| compound | system | method | net spin on the atom (in its Voronoi cell) [electrons] |
|---|---|---|---|
| 4H-silicon carbide | defect pair of a vanadium-on-Si substitution and an Al-on-Si substitution, 4H polytype, charge -1, spin 1/2, on the hexagonal site of Si and the quasi-cubic site of Si, about Cs symmetry, nucleus: Si with 4 C at 1.84 to 1.90 Å, 3.11 Å from the atom with the most spin, mean of 2 alike | r²SCAN on HSE06 geometries | 0.009 |